Calculated properties

a-In-Zn-O (cation ratio In:Zn = 1:1), In atom (bonded to 5 O; to 6 O without the defect; 2.02 Å from the defect) at an O vacancy (charge +2; the missing O was bonded to 2 In and 1 Zn; nearest metals In at 2.0 Å, In at 2.1 Å, Zn at 2.8 Å, Zn at 3.3 Å and Zn at 3.5 Å) by r2SCAN meta-GGA (remark: such values missed their lab check, which had only other elements; a learned potential made the glass) => quadrupole coupling C_Q of ¹¹⁵In -170 MHz, field-gradient asymmetry η 0.71
β1-NiZn (space group P4/mmm), single-crystalline, (101) top surface, I ∥ [010], specularity parameter p = 0 at all surfaces by r2SCAN + a Boltzmann size-effect model (remark: not checked against measurements; its bulk resistivity comes from a calculation that missed its lab check) => square-wire resistivity at 295 K (5 nm wide) 43.1 μΩ cm, square-wire resistivity at 295 K (10 nm wide) 24.0 μΩ cm, square-wire resistivity at 295 K (20 nm wide) 14.2 μΩ cm
Sn-O bond scission by aqueous OH⁻ in Sn(OH)3-OSi(OH)3 (a model cluster for Sn silicate), extra explicit H2O: 3, etchant: 1 mol/L, reaction type: hydrolysis by r2SCAN-D4/SMD//B3LYP-D4 (remark: this method missed its lab check; the change with temperature is unreliable; rough, as its top isn't a saddle; the metal has fewer neighbors than in many solids, so may react far more easily than its film; the metal may hold too few waters; ωB97M-V's barriers on metals are below measured ones; forms with a further bridge, which can be much lower, were left out) => log10 of the Eyring rate per bond in s⁻¹ (80 °C, 1 mol/L of etchant) 7.7
adlayer of tmeda on Co/Si-terminated CoSi(100), 1.56 nm² cell, tmeda: tetramethylethylenediamine by RPBE//rev-vdW-DF2 (remark: not checked against measurements) => mean adsorption energy per adsorbate (negative if bound) (0.6 per nm²) -0.20 eV, mean adsorption energy per adsorbate (negative if bound) (1.3 per nm²) 0.29 eV, mean adsorption energy per adsorbate (negative if bound) (2.6 per nm²) 0.24 eV
sinoite (disilicon dinitride oxide), V_{O} defect, charge -1, spin 1/2, about C1 symmetry, nucleus: Si with 3 N at 1.79 to 1.84 Å and 1 Si at 2.38 Å, with the most spin by r2SCAN on HSE06 geometries (remark: the isotropic part lacks core polarization) => isotropic ²⁹Si hyperfine coupling a 5.55 MHz, axial ²⁹Si hyperfine coupling b (A∥ = a + 2b) -20.3 MHz
bond scission of adsorbed CH3C(O)CHCCH2 that gives CH3C(CH)O* and CH2C* on the Si-terminated (111) surface of NiSi2 by r2SCAN+rVV10//rev-vdW-DF2 (remark: not checked against measurements) => reaction energy (each species adsorbed separately) 0.77 eV
overlayer of (CH3)3CN on Si-terminated Mo5Si3(110), simulation cell of 1.68 nm² in the surface plane by rev-vdW-DF2 (remark: not checked against measurements) => mean formation energy per adsorbate (0.6 per nm², against CH4(g), NH3(g) and H2(g)) 1.40 eV, mean formation energy per adsorbate (1.2 per nm², against CH4(g), NH3(g) and H2(g)) 1.40 eV, mean formation energy per adsorbate (1.8 per nm², against CH4(g), NH3(g) and H2(g)) 1.39 eV, mean formation energy per adsorbate (2.4 per nm², against CH4(g), NH3(g) and H2(g)) 1.52 eV, mean formation energy per adsorbate (3.0 per nm², against CH4(g), NH3(g) and H2(g)) 1.71 eV, mean formation energy per adsorbate (3.6 per nm², against CH4(g), NH3(g) and H2(g)) 1.98 eV
cyclo-CH2CH2CH2CH2CHCH adsorption structure on Ru(0001) by r2SCAN+rVV10//rev-vdW-DF2 (remark: the same calculation in rev-vdW-DF2 missed its lab check on binding energies) => harmonic free energy of adsorption at 10 Pa (200 °C) -0.56 eV, harmonic free energy of adsorption at 10 Pa (300 °C) -0.29 eV, harmonic free energy of adsorption at 10 Pa (400 °C) -0.03 eV
bond scission of adsorbed CHCHCHC that gives CHCHC* and CH* on the Si-terminated (110) surface of Mo3Si by optB88-vdW//rev-vdW-DF2 (remark: the same calculation in rev-vdW-DF2 missed its lab check) => activation barrier from the adsorbed reactant 1.42 eV
ZrN (zirconium nitride) (space group Fm-3m), fully relaxed (111)[11-2] shear deformation by r2SCAN meta-GGA (remark: not checked against measurements; approximate; only a few wavevectors were tested) => true stress at the first instability (by a soft phonon) 36.2 GPa, engineering shear strain at the first instability 26.3 %
isolated slab with 6 metal-atom layers built from bulk antipolar Pbca HfO2 in the (100) orientation, Miller indices referred to a 10.0 × 5.2 × 5.0 Å cell, 3 H2O adsorbed per 26 Å² surface cell on each side by r2SCAN on r2SCAN+rVV10 geometries (remark: not checked against measurements) => energy relative to the bulk monoclinic (P21/c) phase and free H2O at 0 K -86.4 meV per cation, energy of the crystal that it was cut from relative to the bulk monoclinic (P21/c) phase 44.1 meV per cation
monoclinic P21/c ZrO2 with 6.25% cation-site Er doping and 1.56% of O sites vacant for charge compensation, no applied stress, one SQS realization with cell contents Zr30Er2O63 by r2SCAN+rVV10 (remark: not checked against measurements) => mean optical permittivity 4.79
oxygen vacancy near the a-HfO2/a-In3GaZn2O8 interface, mixed Hf/In/Zn coordination (1/2/1), 1.6 Å inside a-In3GaZn2O8 from interface 2, E_F at the top of the a-In3GaZn2O8 valence band, μ set by molecular O2 by HSE06 hybrid DFT (remark: one site in one model; includes a wider rearrangement of the stack; a lower structure may be missing; not checked against measurements) => formation energy (charge +2) -1.81 eV
the gas-phase reaction BiCl2 → BiCl + Cl by ωB97M(2)//PBE0-D3(BJ) (remark: not checked against measurements; spin-orbit coupling is treated only roughly) => bond dissociation enthalpy at 298 K 256.5 kJ/mol
amorphous Al2O3 on amorphous InGaZnO4, O vacancy with added 2 H (charge +4; 1.8 Å into the amorphous InGaZnO4 from the interface; nearest its centre are O at 1.1 Å, H at 1.3 Å and Ga at 1.3 Å) in a stack by PBEsol on HSE06 geometries (remark: atoms' shifts narrowly missed their lab check; one small model of the interface; includes a wider rearrangement of the stack; atoms move off their sites; the passivant doesn't stay bonded at the defect; the defect has rebonded away from its first site) => initial-state O 1s binding-energy shift caused by the defect (one atom 1.1 Å from the defect's centre) 2.53 eV, initial-state Ga 2p binding-energy shift caused by the defect (one atom 1.3 Å from the defect's centre) 1.63 eV, initial-state O 1s binding-energy shift caused by the defect (one atom 1.8 Å from the defect's centre) 1.60 eV, initial-state O 1s binding-energy shift caused by the defect (one atom 2.4 Å from the defect's centre) 1.07 eV, initial-state Ga 2p binding-energy shift caused by the defect (one atom 2.6 Å from the defect's centre) 1.11 eV, initial-state O 1s binding-energy shift caused by the defect (one atom 2.6 Å from the defect's centre) 2.54 eV
wurtzite GaN (space group P63mc), interstitial Pd by r2SCAN meta-GGA => Bader charge of the Pd atom (defect charge +3) 0.62 e, Bader charge of the Pd atom (defect charge +2) 0.43 e, Bader charge of the Pd atom (defect charge +1) 0.04 e, Bader charge of the Pd atom (defect charge 0) -0.15 e
reduced-density amorphous InGaZnO4 (ρ = 5.53 g cm⁻³), Zn atom (neighbours O at 1.98, 2.05, 2.08 and 2.09 Å; H at 1.75 Å; nearest metal Ga at 3.03 Å; 1.75 Å from the defect) at interstitial H (charge -1; as H on metal; nearest metals Zn at 1.8 Å, In at 1.9 Å, Ga at 2.6 Å, Zn at 2.7 Å and Ga at 3.4 Å) by LAK on r2SCAN geometries (remark: such values missed their lab check; a learned potential made the glass; usually not the lowest form at this charge) => quadrupole coupling C_Q of ⁶⁷Zn 19.6 MHz, field-gradient asymmetry η 0.40
gas-phase HfO(OH) fragmentation yielding HfO and OH by r2SCAN-D4//ωB97X-D3(BJ) (remark: not checked against measurements) => bond dissociation energy at 0 K 5.15 eV
the reaction SiBrI* → SiBr* + I* on Si-terminated TiSi(210) (axes b < c < a) by harmonic transition-state theory on RPBE//rev-vdW-DF2 => log10 of the forward rate constant in s⁻¹ (200 °C) 11.0, log10 of the forward rate constant in s⁻¹ (300 °C) 11.3, log10 of the forward rate constant in s⁻¹ (400 °C) 11.5, log10 of the backward rate constant in s⁻¹ (300 °C, per site at unit coverages) 12.6
intermediate of the gas-phase ligand exchange Ru(EtCp)(dmpd) + AlH3 → RuH(dmpd) + AlH2(EtCp), singlet, with both the old and the new bonds; dmpd: 2,4-dimethylpentadienyl by r2SCAN-D4//ωB97X-D3(BJ) (remark: not checked against measurements) => enthalpy at 298 K relative to the separated reactants -71.4 kJ/mol
α-cristobalite SiO2(101) surface with 4.9 single silanol groups per nm², band of the bend of OH bonded to Si (2 modes per cell) at the reacting site after the step O-H* + Si(nPr)Cl3 → O-SiCl3* + C3H8, lateral cell size 1.6 nm² by DFT (PBEsol) (remark: not checked against measurements; the product may have lower forms; less sure, as it couples to atoms that were held; rough, from few k-points) => infrared intensity (per cell, summed over both in-plane directions) 98 km/mol
NiAl(110) with 1.1 F per nm² on its terrace, etch step *NiF + *F → NiF2(g) (the Ni is an adatom, and takes F from the terrace), 0.92 nm² cell by rev-vdW-DF2//r2SCAN+rVV10 (remark: not checked against measurements; the open-shell product is less sure; the saddle may be that of another motion) => overall barrier (largest rise from any state to a later one, desorption included) 3.64 eV
Si (Fd-3m) with Sn on 3.12% of the Si sites (1.5×10²¹ cm⁻³), periodic array of neutral dopants, at the undoped r2SCAN lattice, no spin-orbit coupling by TASK on r2SCAN geometries (remark: not checked against measurements) => band velocity relative to the undoped band's (corrected for the array's band folding, conduction band, at the level that one electron per dopant would reach) 1.01, spectral weight kept by the unfolded band (conduction band, at the level that one electron per dopant would reach) 98 %, share of the band on Sn (conduction band, at the level that one electron per dopant would reach) 4.4 %, share of the band on the replaced atom before doping (conduction band, at the level that one electron per dopant would reach) 3.1 %
HBr adsorbed on hydroxylated bixbyite Y2O3(111), with 3.1 bridging OH per nm², coverage 0.52 per nm², intact by r2SCAN+rVV10 (remark: at best metastable, as a reacted form is lower in r2SCAN+rVV10) => net Bader charge on the adsorbate -0.01 e, vacuum level shift on adsorption -0.12 eV